First-principles data

Q: What does r²SCAN give for vanadium on the Cr site (site 2 of 2) in TiCrN2 (P-3m1) (on 1 of 12 sublattice sites) (remark: not the ground state; doubtful)?
A: The lattice constant a is 2.980 Å, the lattice constant c is 14.44 Å, the mean distance from the doped site to its 6 nearest neighbours is 2.143 Å and the change in volume per atom is -0.157 %.

Task: estimate the r²SCAN result for Si substituting for Ge in Sc3NiGa3Ge2 (P31m) (1 in 6).
Answer: lattice constant a 6.633 Å, lattice constant c 3.939 Å, mean distance from the doped site to its 9 nearest neighbours 2.721 Å and change in volume per atom -0.589 %

Task: estimate the r²SCAN result for the Bi_Nb defect in NbSe4 (C2/c) (on 1 of 6 sublattice sites).
Answer: lattice constant a 8.458 Å, lattice constant b 8.459 Å, lattice constant c 6.702 Å, mean distance from the doped site to its 8 nearest neighbours 2.936 Å and change in volume per atom 4.796 %

Q: What does r²SCAN give for the Fe_Ru defect in Ti3MoRu2 (P4/mmm) (on 1 of 8 sublattice sites)?
A: The lattice constant a is 3.069 Å, the lattice constant c is 9.374 Å, the mean distance from the doped site to its 8 nearest neighbours is 2.637 Å and the change in volume per atom is -0.817 %.

Task: estimate the PBEsol result for Li2BaSiSSe3 (Cm).
Answer: lattice constant a 8.153 Å, lattice constant b 9.745 Å, lattice constant c 6.247 Å, density 3.913 g/cm³, mean distance to the nearest neighbour 2.424 Å and β of the conventional cell 130.0 °

Q: What does r²SCAN give for NbMo5Pt2 (P-4m2)?
A: The lattice constant a is 5.007 Å and the lattice constant c is 5.034 Å.

Task: estimate the PBEsol result for In5Sn2Bi4 (P2/m).
Answer: lattice constant a 8.342 Å, lattice constant b 3.358 Å and lattice constant c 10.97 Å

Task: estimate the HSE06 result for Mg6S5Se (C2/m).
Answer: lattice constant a 6.419 Å, lattice constant b 11.12 Å, lattice constant c 6.417 Å, density 2.962 g/cm³, mean distance to the nearest neighbour 2.582 Å and β of the conventional cell 109.5 °

Task: estimate the r²SCAN result for the Si_Ge defect in stannite Cu2ZnGeS4 (on 1 of 5 sublattice sites).
Answer: lattice constant a 5.269 Å, lattice constant c 10.60 Å, mean distance from the doped site to its 4 nearest neighbours 2.158 Å and change in volume per atom -0.658 %

Q: What does r²SCAN give for Cd substituting for Ag (site 1 of 3) in Ag2Cu (P-3m1) (1 in 24)?
A: The lattice constant a is 2.838 Å, the lattice constant c is 20.08 Å, the mean distance from the doped site to its 12 nearest neighbours is 2.888 Å and the change in volume per atom is 0.493 %.

Q: What does r²SCAN give for the As_P defect (next to 4 Al) in GaAl5N4P2 (P3m1) (on 1 of 8 sublattice sites)?
A: The lattice constant a is 3.346 Å, the lattice constant c is 16.56 Å, the mean distance from the doped site to its 4 nearest neighbours is 2.306 Å and the change in volume per atom is 0.513 %.

Task: estimate the PBEsol result for the Sn_Cr defect (site 1 of 2) in MnCr2GeTe6 (R3) (on 1 of 6 sublattice sites).
Answer: lattice constant a 6.916 Å, lattice constant c 18.64 Å, mean distance from the doped site to its 6 nearest neighbours 3.058 Å and change in volume per atom 3.139 %

Q: What does r²SCAN give for Sr2CaPt4Ga3 (P-4m2)?
A: The lattice constant a is 4.324 Å and the lattice constant c is 11.25 Å.

Q: What does r²SCAN give for the Nb_Ru defect in modified-fluorite RuO2 (on 1 of 8 sublattice sites)?
A: The lattice constant a is 4.869 Å, the mean distance from the doped site to its 6 nearest neighbours is 2.038 Å and the change in volume per atom is 1.893 %.

Task: estimate the r²SCAN result for Zr3FeN (Cmcm).
Answer: lattice constant a 3.265 Å, lattice constant b 11.24 Å, lattice constant c 8.751 Å, density 7.107 g/cm³, mean distance to the nearest neighbour 2.355 Å and shortest distance between two atoms 2.291 Å

Task: estimate the r²SCAN result for the Ge_As defect (site 4 of 4) in Ga2Al2PAs3 (Cm) (on 1 of 12 sublattice sites).
Answer: lattice constant a 11.23 Å, lattice constant b 7.956 Å, lattice constant c 9.751 Å, mean distance from the doped site to its 4 nearest neighbours 2.438 Å and change in volume per atom 0.280 %

Task: estimate the r²SCAN result for the As_Te defect (site 1 of 2) in Cd5Se3Te2 (Cm) (on 1 of 6 sublattice sites).
Answer: lattice constant a 7.637 Å, lattice constant b 4.424 Å, lattice constant c 18.41 Å, mean distance from the doped site to its 4 nearest neighbours 2.588 Å and change in volume per atom -1.641 %

Task: estimate the r²SCAN result for the Zn_Ni defect in NiCuSn2 (Pmma) (on 1 of 8 sublattice sites).
Answer: lattice constant a 5.073 Å, lattice constant b 4.032 Å, lattice constant c 7.075 Å, mean distance from the doped site to its 9 nearest neighbours 2.680 Å and change in volume per atom 0.503 %

Task: estimate the r²SCAN result for the Nb_Ti defect in TiWSi (Pnma) (on 1 of 8 sublattice sites).
Answer: lattice constant a 6.712 Å, lattice constant b 3.375 Å, lattice constant c 8.059 Å, mean distance from the doped site to its 15 nearest neighbours 3.000 Å and change in volume per atom 0.334 %

Task: estimate the r²SCAN result for Ca2Mg9La (C2/m).
Answer: lattice constant a 10.66 Å, lattice constant b 6.157 Å and lattice constant c 10.58 Å

Task: estimate the r²SCAN result for Sr3NiAu (C2/m).
Answer: lattice constant a 18.19 Å, lattice constant b 4.139 Å, lattice constant c 9.410 Å, density 4.942 g/cm³, mean distance to the nearest neighbour 2.888 Å and β of the conventional cell 100.3 °

Task: estimate the PBEsol result for ScGe2 (P21/m).
Answer: lattice constant a 3.847 Å, lattice constant b 3.771 Å, lattice constant c 7.602 Å, density 5.920 g/cm³, mean distance to the nearest neighbour 2.672 Å and mean distance from Ge to its 8 nearest neighbours 2.791 Å

Q: What does r²SCAN give for the P_O defect (next to 1 Al) in Ca3Al2O6 (I4/mmm) (on 1 of 30 sublattice sites)?
A: The lattice constant a is 3.672 Å, the lattice constant c is 19.27 Å, the mean distance from the doped site to its nearest neighbour is 2.254 Å and the change in volume per atom is 2.991 %.

Q: What does r²SCAN give for Mo2Ir3B5 (Imm2)?
A: The lattice constant a is 2.884 Å, the lattice constant b is 15.64 Å and the lattice constant c is 4.702 Å.